{"compound": "InSiTe3", "space_group": "P-31m", "system": "sheet, 2 layers", "method": "HSE06+D3", "electron affinity [eV]": 4.34}
{"compound": "Ti2CrMoC4", "space_group": "P-1, #2", "system": "neutral Ti vacancy (V_Ti), 32-atom supercell", "method": "hybrid DFT (HSE06)", "density of states within about 0.4 eV of the Fermi level [states/eV per atom]": 0.196, "spin polarisation near the Fermi level [%]": 1.60, "net spin moment of the cell [μB]": 0.454, "largest spin moment on one atom [μB]": 2.241}
{"compound": "TaVFe2P2", "space_group": "Pmn2_1, #31", "method": "PET-OMat-S (machine-learned potential)", "shear modulus (Hill average) [GPa]": 133.9, "Young's modulus (Hill average) [GPa]": 339.5, "highest zone-centre vibration of the computed cell [cm⁻¹]": 431.7, "energy of mixing from VFeP and TaFeP in the Pnma structure [meV/atom]": 8.772, "Poisson's ratio (Hill average)": 0.268, "longitudinal speed of sound in a polycrystal [km/s]": 6.749}
{"compound": "D019 Ti3Al(10-11) surface", "system": "13.5 Å thick layer", "method": "r²SCAN+D3(BJ)-ATM", "work function [eV]": 3.98}
{"compound": "In4P3Sb", "system": "(11-20)-oriented slab, approx. thickness: 11 Å, orientation: {110} (parent cubic basis), substitution: As for outermost Sb", "method": "DFT-PBEsol", "theoretical smallest direct gap [eV]": 0.785}
{"compound": "Pt4S3Se3Te2", "space_group": "Cm", "system": "sheet, 1 layer", "method": "r²SCAN+D3(BJ)", "remark": "doubtful", "ionization potential [eV]": 5.45}
{"compound": "Hf2Ti5N7", "space_group": "R-3m, #166", "method": "vdW-DF2", "density of states within about 0.4 eV of the Fermi level [states/eV per atom]": 0.414}
{"compound": "TaVGe", "space_group": "P4/nmm, #129", "method": "PET-OMat-S (machine-learned potential)", "energy of formation [eV per atom]": -0.38}
{"compound": "InCdBr3", "space_group": "Pnma, #62", "system": "Te substituting for Br (Te_Br) (2-fold site), site fraction 1/24", "method": "rMS-RPBEl", "remark": "doubtful: it includes the strain energy of another functional's geometry", "substitution energy [eV]": 1.44}
{"compound": "Sn5As4P(100) surface", "space_group": "I4/mmm, #139", "system": "4.0 Å thick layer", "method": "HISS", "remark": "doubtful", "density of states within about 0.2 eV of the Fermi level [states/eV per atom]": 0.290}
{"compound": "Al2B4N5As", "space_group": "R3", "system": "neutral N vacancy (site 2 of 3), 48-atom cell", "method": "DFT (r2SCAN)", "net spin moment of the cell [μB]": 1, "largest spin moment on one atom [μB]": 0.119}
{"compound": "Ti5TaRu6", "space_group": "Immm", "method": "DFT-PBEsol", "lowest optical phonon at the zone centre (negative if imaginary) [cm⁻¹]": 131.8}
{"compound": "Ti5MoSe8", "space_group": "Pm", "system": "middle pair", "method": "DFT (r2SCAN)", "density of states within about 0.4 eV of the Fermi level [states/eV per atom]": 0.551, "interaction energy of the pair (negative for attraction) [eV]": -0.050}
{"compound": "Rb2AuCuTe2(010) surface", "space_group": "C2/m, #12", "system": "8.1 Å thick layer", "method": "HISS+SOC", "theoretical smallest direct gap [eV]": 0.848}
{"compound": "In2GaP2Sb(100) surface", "space_group": "I-4m2, #119", "system": "8.4 Å thick layer", "method": "DFT (r2SCAN)", "ionization potential [eV]": 4.71}
{"compound": "Fe2Co2Ni(11-20) surface", "space_group": "R3m, #160", "system": "7.4 Å thick layer", "method": "DFT (r2SCAN)", "work function [eV]": 4.17}
{"compound": "SrInN", "space_group": "P4/nmm, #129", "method": "DFT-PBEsol", "energy of formation [eV per atom]": -0.53}
{"compound": "Mg2YNi", "space_group": "Cmcm, #63", "method": "DFT-PBEsol", "density of states within about 0.2 eV of the Fermi level [states/eV per atom]": 0.622, "shear modulus (Hill average) [GPa]": 28.84, "Young's modulus (Hill average) [GPa]": 74.83, "Poisson's ratio (Hill average)": 0.297, "longitudinal speed of sound in a polycrystal [km/s]": 4.974, "transverse speed of sound in a polycrystal [km/s]": 2.671}
{"compound": "AuAgCu2", "space_group": "Pmmm, #47", "method": "DFT (LDA)", "density of states within about 0.4 eV of the Fermi level [states/eV per atom]": 0.268}
{"compound": "KIO2F2(100) surface", "space_group": "Pca2_1, #29", "system": "8.3 Å thick layer", "method": "vdW-DF", "ionization potential [eV]": 6.27}
{"compound": "Ta3WCu4Al4", "space_group": "Cm, #8", "system": "neutral Ta vacancy (V_Ta) (next to 5 Al, 7 Cu, 3 Ta and 1 W), 36-atom supercell, elemental reference states", "method": "PET-MAD-S 1.6 (machine-learned potential)", "defect formation energy [eV]": 3.57}
{"compound": "La3Co2Ge4(010) surface", "space_group": "C2/m, #12", "system": "4.2 Å thick layer", "method": "hybrid DFT (HSE06)", "work function [eV]": 2.92}
{"compound": "WCrFeAl", "space_group": "F-43m", "method": "PBEsol+SOC", "density of states within about 0.2 eV of the Fermi level [states/eV per atom]": 0.939, "largest spin moment on one atom [μB]": 0.649, "largest orbital moment on one atom, in size [μB]": 0.027}
{"compound": "Hf2FeIn", "space_group": "P4/mmm, #123", "method": "DFT-PBEsol", "volume [Å³ per atom]": 18.0}